Mg2TiO4 (C2/m), in the unit cell of Mg2HfO4 | DFT-PBEsol | lowest zone-centre optic mode frequency (negative when imaginary) -288.6 cm^-1 | orientationally averaged electronic relative permittivity εr,∞ 4.318 | polarization-averaged long-wavelength refractive index 2.078; vs measured: unstrained Mg2TiO4 (cubic, Fd-3m): refractive index 1.959 (at 589 nm)